crystal	symmetry	case	functional	remark	result
ordered In0.75Ga0.25Te	Cmmm	-	r²SCAN+SOC	-	density of states within about 0.4 eV of the Fermi level 0.413 states/eV per atom
Pt2Au19Cu14	P-1	middle pair	PET-OMat-S (machine-learned potential)	-	interaction energy of the pair (negative for attraction) -0.012 eV
NbPd9Ag2	P4/mmm	neutral Pd-on-Ag antisite, 24-atom cell, from the pure elements	rev-vdW-DF2	doubtful: it includes the strain energy of another functional's geometry	formation energy -0.05 eV
ZrTi2VS8	P-1	neutral v_Ti defect (site 1 of 2), 36-atom cell, from the pure elements	HSE06	doubtful: it includes the strain energy of another functional's geometry	formation energy 7.80 eV
IrPt8 (0 0 1) surface	I4/mmm	7.8 Å film	PBEsol	-	work function 5.75 eV
SnGe2Si5	Pm	C substituting for Ge (next to 3 Si and 1 Sn), 1 in 8	r²SCAN	-	substitution energy 1.51 eV
ZrGeSSe3	Cmc21	-	HSE03	-	theoretical smallest direct gap 1.271 eV
La3Ir2PtSn3	P-62m	(10-10) surface, 13.0 Å film	v2-sregTM	-	density of states within about 0.2 eV of the Fermi level 0.573 states/eV per atom
B2 PdAl	Pm-3m	Sn substituting for Pd, 1 in 16	PBEsol	-	density of states within about 0.4 eV of the Fermi level 0.290 states/eV per atom
LaPt4Si	Cmmm	-	PBEsol	-	volume 17.6 Å³ per atom
La6InSn2 (10-10) surface	P-62m	7.5 Å film	PET-OMat-S (machine-learned potential)	-	surface energy 0.76 J/m²
TiVO3	R32	neutral Ti-on-V antisite, 40-atom cell, from the pure elements	r²SCAN+D3(BJ)	-	formation energy -0.96 eV